cubic AlIrNb6 (Pm-3); isotropic Eliashberg theory in r²SCAN; superconducting temperature by isotropic Eliashberg theory: 4.4 K
2H-molybdenum disulphide (P63/mmc); G0W0 with spin-orbit coupling; calculated band gap: 1.40 eV